GGA-PBEsol gives trigonal CoAgSn₂ [#164] a Debye characteristic temperature from elastic data of 262.4 K.
r2SCAN+SOC predicts that tetragonal MnS (manganous sulfide) [#119] has a maximum site-projected spin moment of 4.146 Bohr magnetons and a maximum absolute site-resolved orbital moment m_orb of 0.002 Bohr magnetons. In experiments on MnS (α, Fm-3m), the ordered moment is 5 μB (for Mn, low temperature, neutron diffraction).
r²SCAN predicts that orthorhombic ordered Co₂Hf₀.₅Zr₀.₅Si₂ [#65] has an electron-phonon coupling parameter of 0.217 and a mean free path l_e of conduction electrons at 300 K of 11.03 nm.
SevenNet-l3i5 (machine-learned potential) gives CaCuF6 [R-3] (-1.6% biaxial strain in the (0001) plane) an E(ε) − E(0) of 0.374 meV/atom and an avg. in-plane stress (+ = tension) of -0.277 GPa.